low-density amorphous InGaZnO4 (5.24 g/cm³), In atom (bonded to 5 O; 2.71 Å from the defect) at interstitial H (charge -1; as a hydroxyl; nearest metals Zn at 2.5 Å, In at 2.7 Å, In at 2.7 Å, Zn at 3.1 Å and In at 3.3 Å) | LAK on r2SCAN geometries (remark: such values missed their lab check, which had only other elements; a learned potential made the glass; it may ionize in a larger cell; metals trap two of the electrons, and in HSE06 such forms are almost never as stable as charge +1; includes a lasting rearrangement of the glass; the sign means little, as η is near 1) | ¹¹⁵In quadrupolar coupling constant C_Q: -240 MHz